Calculated properties

a-InGaZnO4 obtained at a quenching rate of 270 K ps⁻¹, O atom (bonded to 2 In and 1 Zn; 2.90 Å from the defect) (the higher in coupling of 2 such) at an O vacancy (charge 0; the missing O was bonded to 1 In, 2 Ga and 1 Zn; nearest metals In at 1.2 Å, Ga at 1.7 Å, Ga at 2.3 Å, Zn at 2.6 Å and In at 3.6 Å) | HSE06 on r2SCAN geometries (remark: such values missed their lab check; a learned potential made the glass) | nuclear quadrupole coupling constant C_Q of ¹⁷O 6.42 MHz